Simulation summary

## AlCu4S5 (I-4)
r²SCAN, for the best-conducting or the mean polarisation results
energy ħω_pl of the lowest plasma resonance (highest-conductivity or mean polarisation): 2.10 eV